Simulation summary

## ZrSi2(110) (Cmcm), outer planes as cut: Zr/Zr/Si/Si at depths of 0.0/0.8/1.3/2.0 Å, axes: 3.7 × 14.8 × 3.7 Å
optB88-vdW//rev-vdW-DF2 results
remark: not checked against measurements
E_surf (at mid-range chemical potentials): 2.72 J/m²

## H/Mo(110) with 4.8 H atoms nm⁻² adsorbed on the originally clean surface, 0.84 nm² cell
r2SCAN+rVV10 results
remark: from a provisional projection
mean ICOHP of the intact Mo–Mo back bonds before modification, for surface Mo bonded to 1 H of the added atoms: -2.27 eV
⟨ICOHP⟩ of intact Mo–Mo backbonds, after modification, surface Mo with 1 added H: -2.18 eV

## abstraction reaction RhCl(PF3)2 + SiH3 → Rh(PF3)2 + SiH3Cl in the gas phase
r2SCAN-D4//ωB97X-D3(BJ) results
remark: the same calculation in ωB97M-V missed its lab check on activation energies; the saddle lies below the separated products; part of the path wasn't followed, so the barrier may be higher
transition-state enthalpy at 298 K (relative to the separated reactants, doublet path): -142.5 kJ/mol

## amorphous oxide with a metal composition of In:Ga:Zn = 4:1:1, In atom (bonded to 6 O; 3.73 Å from the defect) at an O vacancy holding one H (charge -1; as H on metal; the missing O was bonded to 2 In and 1 Ga; nearest metals In at 1.7 Å, In at 1.8 Å, In at 2.1 Å, In at 3.0 Å and In at 3.6 Å)
HSE06 on r2SCAN geometries results
remark: such values missed their lab check, which had only other elements; a learned potential made the glass; it may ionize in a larger cell; metals trap two of the electrons, and in HSE06 such forms are almost never as stable as charge +1
quadrupole coupling constant C_Q of ¹¹⁵In: -141 MHz

## the gas-phase dissociative electron attachment e⁻ + IrCp(N2) → Ir(N2) + Cp⁻
ωB97M-V//ωB97X-D3(BJ) results
remark: not checked against measurements
thermodynamic threshold (T = 0 K): 1.68 eV

## reconstructed, F-bearing fluorinated wurtzite ZnO(10-10) surface with 6.0 HF/nm² adsorbed, 1.34 nm² cell
r2SCAN+rVV10 results
remark: a rebuilt layer, which a real surface needn't reach; from a provisional projection
average ICOHP of the intact O–Zn back bonds before surface modification (lifted surface O bonded to 1 added H): -1.80 eV
bond-averaged ICOHP after modification between a lifted surface O bound to 1 added H and the Zn neighbours to which it is still back-bonded: -2.12 eV

## otherwise H-covered Si(110), reaction P(SiH3)3(g) → P(SiH3)2* + SiH3* (dissociative adsorption) at two bonded surface atoms (bare Si and bare Si), 1.25 nm² cell
r2SCAN+rVV10 results
R(P-Si) in the transition-state geometry, new bond: 2.32 angstrom
TS distance between the two Si atoms that become bonded: 2.71 angstrom
R(P-Si) in the transition-state geometry, bond broken: 2.43 angstrom
lower bound on ν‡ (imaginary mode, absolute value): 115 cm^-1

## Si3N4, recoiling Si atom, β-Si3N4 structure, bonded to 4 N, 182-atom cell at 0 K, kicked about 3° off the line of one of its bonds, away from that neighbour, 68° from pointing at a bonded neighbour, 87° from the c axis, on a line that passes 1.4 Å from the N atom 4.8 Å ahead, one trajectory after a recoil of 39.1 eV
HSE06 on r2SCAN geometries results
remark: not checked against measurements
trajectory maximum of E_pot − E_pot(perfect crystal): 31.68 eV

## rock-salt TiC, In_Ti
PBEsol results
remark: not checked against measurements
elastic dipole P, with P_ij = P δ_ij (positive for expansion of the host): 12.2 eV

## heavily gallium-doped germanium (Fd-3m, 3.12% of sites substituted, 1.4×10²¹ cm⁻³), periodic array of neutral dopants, at the undoped r2SCAN lattice, no spin-orbit coupling, conduction band edge taken at L
LAK on r2SCAN geometries results
remark: the same calculation in HSE06 missed its lab check
calculated Δ(E_C − E_V) on doping for the host-like band edges: -0.044 eV

## the gas-phase dissociation SbCl2(NHMe) → SbCl(NHMe) + Cl
B2GP-PLYP-D3(BJ)//ωB97X-D3(BJ) results
remark: not checked against measurements
bond dissociation energy at 0 K: 3.47 eV

## gaseous MoF5(OH), name: pentafluoro(hydroxo)molybdenum
binary-encounter-Bethe (BEB) theory on Hartree-Fock orbitals with an ωB97M-V threshold results
remark: not checked against measurements; Hartree-Fock's electronic state may differ from DFT's
σ_ion (total, electron impact, 15 eV): 0.0479 Å²
σ_ion (total, electron impact, 20 eV): 0.585 Å²
σ_ion (total, electron impact, 30 eV): 3.33 Å²
σ_ion (total, electron impact, 50 eV): 6.68 Å²
σ_ion (total, electron impact, 70 eV): 8.26 Å²
σ_ion (total, electron impact, 100 eV): 9.16 Å²